First-principles data

Crystal, Theory, Remark, Ni-H distance (new bond in the first product) [Å], Ni-H Mayer bond order (new bond in the first product), Hirshfeld charge on the Ni in the first product [e]
NiHCl + H2 → NiH2 + HCl (gas-phase protonolysis), ωB97X-D3(BJ), a ground state's spin is unsure, 1.54, 0.93, 0.29